Al6 N8 Si1 Zn1 (space group #6); PBEsol+D3(BJ) (remark: doubtful: it includes the strain energy of another functional's geometry); formation energy: -1.3 eV/atom
ordered LiGa0.5Al0.5O2 (space group #12), +3% biaxial strain parallel to (001); HSE06@PBE; calculated smallest direct gap: 6.114 eV
In3GaSe4 (space group Cmmm); DFT (LDA); density of states within about 0.2 eV of the Fermi level: 0.379 states/eV per atom
ZrS2, sheet; MS2 (remark: without LO-TO splitting); highest zone-center phonon frequency: 353 cm-1
Al4 C6 Hf3 (space group #166), -0.75% biaxial strain parallel to (0001); PET-OMAD-S (machine-learned potential); volume: 12 Å³/atom
ordered Ga0.5Al0.5P0.5Sb0.5 (space group #24), strained +5.4% in shear between [100] and [001]; WC (remark: doubtful: the gap is so narrow that the bands may be inverted); mean electron effective mass: 0.07 m_e
hexagonal gallium nitride, -1.5% biaxial strain parallel to (0001); GFN1-xTB (tight binding); energy relative to the unstrained cell: 4.035 meV/atom; mean in-plane stress, positive in tension: -3.373 GPa
ScInGa2O6 (space group P-3m1), +2% biaxial strain in the (0001) plane; DFT-PBEsol; strain normal to the (0001) plane: -2.019 %